Simulation summary

CaNi2As2 (I4/mmm) was studied in DFT (PBEsol), where its cell volume per atom equals 16 Å^3/atom.
SnNbMoSe6 (P3m1) (at 4 GPa) was studied in rev-vdW-DF2, where its cell volume per atom equals 21 Å^3/atom.